- amorphous SiO2 with 4.1 OH per nm², reaction O-[C8H11O2Si]* + MoCl5 → O-MoCl4* + [C8H11O2Si]Cl at a full inhibitor layer of trimethoxy(phenyl)silane (bound by SiPh(OMe)3 + H* → SiC8H11O2* + CH4O; 2.1 per nm²), 1.45 nm² cell: optB88-vdW//r2SCAN+rVV10 (remark: not checked against measurements; an unconfirmed saddle; one patch of a glass that a learned potential made; the slab has a lower form) TS energy relative to separated reactants 1.33 eV, activation energy from the adsorbed state 2.19 eV
- an isolated pair of neutral Na and Sc atoms, lowest electronic state found, relative to the separate atoms: scalar-relativistic MP2 (remark: not checked against measurements) interaction energy at a separation of 0.9 Å 87.33 eV, interaction energy at a separation of 1 Å 61.09 eV, interaction energy at a separation of 1.1 Å 42.21 eV, interaction energy at a separation of 1.2 Å 29.05 eV, interaction energy at a separation of 1.3 Å 20.15 eV, interaction energy at a separation of 1.4 Å 13.99 eV